{"compound": "HfGeTe4", "space_group": "Cmc2_1", "expt.": "density = 7.35 g/cm³ (orthorhombic, 113 K, X-ray density)", "method": "r²SCAN+rVV10", "crystal density [g/cc]": 7.11, "energy above the lowest-energy combination of other phases [meV per atom]": -14, "cohesive energy per atom [eV per atom]": 3.99}
{"compound": "Ca16Al24Cr3O60(SO4)", "space_group": "I-4", "method": "DFT-r2SCAN", "crystal density [g/cc]": 2.60, "energy above the lowest-energy combination of other phases [meV per atom]": 21, "cohesive energy per atom [eV per atom]": 6.03}
{"compound": "Zr3PbO", "space_group": "Cmcm", "method": "DFT-r2SCAN", "crystal density [g/cc]": 8.84, "energy above the lowest-energy combination of other phases [meV per atom]": 120, "cohesive energy per atom [eV per atom]": 5.80, "N(EF) [per eV per atom]": 0.71}
{"compound": "LaGeS3", "space_group": "P2_1/c", "method": "r²SCAN+rVV10", "crystal density [g/cc]": 4.33, "energy above the lowest-energy combination of other phases [meV per atom]": 24, "cohesive energy per atom [eV per atom]": 4.98}
{"compound": "Y15SnSi16", "space_group": "Cmm2", "method": "DFT-r2SCAN", "crystal density [g/cc]": 4.54, "energy above the lowest-energy combination of other phases [meV per atom]": 45, "cohesive energy per atom [eV per atom]": 5.18, "N(EF) [per eV per atom]": 0.45}
{"compound": "LaP5 (lanthanum pentaphosphide)", "space_group": "P2_1/m", "method": "DFT-r2SCAN", "crystal density [g/cc]": 3.72, "energy above the lowest-energy combination of other phases [meV per atom]": -14, "cohesive energy per atom [eV per atom]": 4.18}
{"compound": "SrInBi", "space_group": "Pnma", "method": "r²SCAN+rVV10", "crystal density [g/cc]": 6.57, "energy above the lowest-energy combination of other phases [meV per atom]": 15, "cohesive energy per atom [eV per atom]": 3.10, "N(EF) [per eV per atom]": 0.16}
{"compound": "Cs2NiO2", "space_group": "I4/mmm", "method": "r²SCAN+U", "crystal density [g/cc]": 4.50, "energy above the lowest-energy combination of other phases [meV per atom]": -33}
{"compound": "Y4BeI5", "space_group": "C2/m", "method": "r²SCAN+rVV10", "crystal density [g/cc]": 5.12, "energy above the lowest-energy combination of other phases [meV per atom]": -5, "cohesive energy per atom [eV per atom]": 4.01, "N(EF) [per eV per atom]": 0.31}
{"compound": "La3Ni2Cu3", "space_group": "Cmcm", "method": "r²SCAN+rVV10", "crystal density [g/cc]": 7.23, "energy above the lowest-energy combination of other phases [meV per atom]": 13, "cohesive energy per atom [eV per atom]": 4.56, "N(EF) [per eV per atom]": 0.66}
{"compound": "La6Ir2Pt", "space_group": "P-31m", "method": "DFT-PBEsol", "crystal density [g/cc]": 8.03, "energy above the lowest-energy combination of other phases [meV per atom]": 75, "N(EF) [per eV per atom]": 0.80}
{"compound": "HgZn2Se3", "space_group": "Cc", "method": "r²SCAN+D4", "crystal density [g/cc]": 6.43, "energy above the lowest-energy combination of other phases [meV per atom]": 13}